Calculated properties

According to B2GP-PLYP-D3(BJ)//ωB97X-D3(BJ), the dissociative (e,2e) reaction of gas-phase SeH(SH) leading to neutral Se(SH) and the H⁺ ion (remark: not checked against measurements) has a thermochemical reaction threshold ΔE(0 K) of 16.32 eV.
According to r²SCAN-D4//ωB97X-D3(BJ), the gas-phase dissociative electron attachment e⁻ + LuI3 → LuI2⁻ + I (remark: not checked against measurements) has a thermochemical reaction threshold ΔE(0 K) of 2.18 eV.
At the r²SCAN-D4//ωB97X-D3(BJ) level, the gas-phase ion-pair formation e⁻ + Ru(allyl)(cod) → Ru(cod)⁺ + allyl⁻ + e⁻ (cod: 1,5-cyclooctadiene) (remark: not checked against measurements) shows a thermochemical reaction threshold ΔE(0 K) of 8.50 eV.
At the PBE0-D3(BJ)//ωB97X-D3(BJ) level, the gas-phase dissociative electron attachment e⁻ + Mo(NtBu)H → MoH + NtBu⁻ (remark: not checked against measurements) shows a thermochemical reaction threshold ΔE(0 K) of 3.68 eV.
According to PBE0-D3(BJ)//ωB97X-D3(BJ), the gas-phase dissociative electron attachment e⁻ + TaCl4(OEt) → TaCl3(OEt)⁻ + Cl (remark: not checked against measurements) has a thermochemical reaction threshold ΔE(0 K) of 2.52 eV.
According to ωB97M-V//ωB97X-D3(BJ), the gas-phase dissociative ionization e⁻ + Ta(tBu)F4 → TaF4 + tBu⁺ + 2 e⁻ (remark: not checked against measurements) has a thermochemical reaction threshold ΔE(0 K) of 9.24 eV.
According to CCSD(T)//ωB97X-D3(BJ), H⁻ production by DEA to gas-phase CHCl2I with CCl2I as the neutral fragment (remark: not checked against measurements) has a thermochemical reaction threshold ΔE(0 K) of 3.20 eV.
At the PBE0-D3(BJ)//ωB97X-D3(BJ) level, the gas-phase electron-impact dissociative ionization e + SnCl4(NH3) → SnCl3(NH3)⁺ + Cl + 2e (remark: not checked against measurements) shows a thermochemical reaction threshold ΔE(0 K) of 10.37 eV.
At the CCSD(T)//ωB97X-D3(BJ) level, the reaction BHCl(g) + e⁻ → BH⁺(g) + Cl⁻(g) + e⁻ (remark: not checked against measurements) shows a thermochemical reaction threshold ΔE(0 K) of 10.54 eV.
According to ωB97M-V//ωB97X-D3(BJ), the reaction Se(SiH3)Cl(g) + e⁻ → Se(SiH3)⁺(g) + Cl⁻(g) + e⁻ (remark: not checked against measurements) has a thermochemical reaction threshold ΔE(0 K) of 8.03 eV.
According to CCSD(T)//ωB97X-D3(BJ), electron-impact ion-pair formation from gas-phase Ir(CO) giving CO⁺ + Ir⁻ (remark: not checked against measurements) has a thermochemical reaction threshold ΔE(0 K) of 15.05 eV.
According to PBE0-D3(BJ)//ωB97X-D3(BJ), the gas-phase dissociative electron attachment e⁻ + Ru(EtCp)(CO) → Ru(EtCp)⁻ + CO (remark: not checked against measurements; a ground state's spin is unsure) has a thermochemical reaction threshold ΔE(0 K) of 2.05 eV.